DFT results

B2 CoAl (Pm-3m) / DFT (PBEsol) / magnetic moment per atom 0.00 μ_B/atom
tetragonal K$_{2}$Ca$_{4}$AuSnSb$_{2}$ (No. 139) / r²SCAN+rVV10 / magnetic moment per atom 0.00 μ_B/atom
TaNi12Si3 (Im-3m) / DFT (r2SCAN) / magnetic moment per atom 0.00 μ_B/atom
rhombohedral Na$_{8}$Bi$_{3}$Nb$_{4}$SbO$_{24}$ (No. 146) / DFT (r2SCAN) / magnetic moment per atom 0.00 μ_B/atom
trigonal Ca$_{2}$YAgAsBr$_{5}$ (No. 156) / r²SCAN+rVV10 / magnetic moment per atom 0.00 μ_B/atom
YCuO3 (P-4m2) / r²SCAN+U / magnetic moment per atom 0.00 μ_B/atom
orthorhombic Rb$_{2}$HgH$_{4}$ (No. 70) / r²SCANh / magnetic moment per atom 0.00 μ_B/atom
tetragonal Ba$_{5}$Ti$_{3}$O$_{10}$(O$_{2}$) (No. 129) / r²SCAN+rVV10 / magnetic moment per atom 0.00 μ_B/atom
monoclinic Hf$_{6}$Hg$_{4}$C$_{5}$ (No. 12) / DFT (r2SCAN) / magnetic moment per atom 0.00 μ_B/atom
paracelsian-type SrGa$_{2}$Si$_{2}$O$_{8}$ / DFT (r2SCAN) / magnetic moment per atom 0.00 μ_B/atom
orthorhombic Cu$_{2}$IBr$_{3}$ (No. 44) / DFT (r2SCAN) (remark: the magnetic order is undecided) / magnetic moment per atom 0.00 μ_B/atom
V13O14 (P-1) / DFT (r2SCAN) (remark: the magnetic order is undecided) / magnetic moment per atom 0.11 μ_B/atom